Simulation summary

[r2SCAN+rVV10] Ge2OCl2 (C2/m): volume = 23.8 Å³ per atom